Calculations on an ordered monolayer of the alkyne C6H10 (Ge-H* + R-C≡CH → Ge-CH=CHR*, R = butyl) on (111) face of Ge with one Ge–H bond per top-layer atom (3.61 × 10¹⁴ molecules/cm², 1 per cell) with BEEF-vdW on rev-vdW-DF2 geometries (remark: not checked against measurements) yield an energy of reaction per attached molecule starting from the unfunctionalised substrate and the gas (negative if downhill) of -1.94 eV.
With r2SCAN+rVV10 on rev-vdW-DF2 geometries, we obtain for an ordered monolayer of the sulfonic acid C8H18O3S (R-SO3H → RSO3* + H*, R = octyl, H* on a surface anion) on unmodified AlN (101̄0) surface (2.59 × 10¹⁴ molecules/cm², 2 per cell) (remark: not checked against measurements) an energy of reaction per attached molecule starting from the unfunctionalised substrate and the gas (negative if downhill) of -5.79 eV.